crystal & symmetry & system & experimental value & method & remark & surface energy γ [J/m^2] \\
\hline
VPtNi & Imm2, #44 & (100) face, film thickness 4.0 Å & - & PBEsol & - & 2.74 \\
Ni3Te2 & P21/m, #11 & (010) face, film thickness 7.5 Å & - & PBEsol & - & 1.01 \\
Na2Au & I4/mcm, #140 & (101) face, film thickness 8.8 Å & - & SevenNet-l3i5 (machine-learned potential) & - & 0.15 \\
Al2PAs & R3m & (11-20) surface, 11.9 Å film & - & TPSS & doubtful: it includes the strain energy of another functional's geometry & 0.81 \\
2H-InAs & - & (10-10) face, film thickness 15.1 Å & InAs (F-43m): surface energy 0.43 J/m² (single crystal, (110) face, indentation) & RPBE & doubtful: it includes the strain energy of another functional's geometry & 0.34 \\
wurtzite LiI & - & (10-10) face, film thickness 7.9 Å & - & PBE & - & 0.11 \\
PtCuSn2 & Pnnm, #58 & (010) face, film thickness 10.5 Å & - & LDA & doubtful: it includes the strain energy of another functional's geometry & 1.16 \\
KHg2 & Imma, #74 & (110) face, film thickness 9.0 Å & - & revPBE & - & 0.52 \\
NaReO4 & I41/a, #88 & (001) face, film thickness 5.8 Å & - & PBEsol & - & 0.18 \\
LaNi2Ge2 & I4/mmm, #139 & (100) face, film thickness 6.2 Å & - & PET-OMat-S (machine-learned potential) & - & 1.18 \\
Mg2Zn3Te5 & Imm2 & (100) surface, 4.4 Å film & - & PET-MAD-S 1.6 (machine-learned potential) & - & 0.30 \\
MgSn2Br6 & P-31m, #162 & (10-10) face, film thickness 18.2 Å & - & vdW-DF-C09 & doubtful: it includes the strain energy of another functional's geometry & 0.33 \\
YNaOS & P3m1, #156 & (11-20) face, film thickness 8.5 Å & - & r2SCAN & doubtful: it includes the strain energy of another functional's geometry & 0.44 \\
Au3Bi & Pmmn, #59 & (100) face, film thickness 4.6 Å & - & PBE+D4 & doubtful: it includes the strain energy of another functional's geometry & 1.10 \\
AgAlSSe & Cc, #9 & (010) face, film thickness 8.3 Å & - & PET-OMAD-S+D3(BJ) (machine-learned potential) & - & 0.70 \\
orthorhombic IrSi & - & (001) face, film thickness 6.3 Å & - & PBEsol & - & 2.42 \\
rock salt SnTe & Fm-3m, #225 & (110) face, film thickness 9.0 Å & - & PBE & - & 0.19 \\
Al2GaP2As & P3m1, #156 & (11-20) face, film thickness 5.9 Å & - & PBE+D3(BJ) & doubtful: it includes the strain energy of another functional's geometry & 1.08 \\
TiTaRu2 & P4/mmm, #123 & (110) face, film thickness 6.5 Å & - & WC & doubtful: it includes the strain energy of another functional's geometry & 2.70 \\
ilmenite-type NiTiO3 & - & (0001) face, film thickness 18.1 Å & - & MACE-MPA-0 (machine-learned potential) & - & 1.86 \\
B1 PbSe & - & (110) face, film thickness 14.9 Å & - & RPBE & doubtful: it includes the strain energy of another functional's geometry & 0.25 \\
rutile VO2 & P42/mnm & (100) surface, 4.6 Å film & - & PBEsol & doubtful: it includes the strain energy of another functional's geometry & 0.94 \\
Cs2O & R-3m, #166 & (11-20) face, film thickness 10.7 Å & - & PBE & - & 0.15 \\
Fe3Sn & P63/mmc, #194 & (0001) face, film thickness 8.5 Å & - & PBE & doubtful: it includes the strain energy of another functional's geometry & 1.32 \\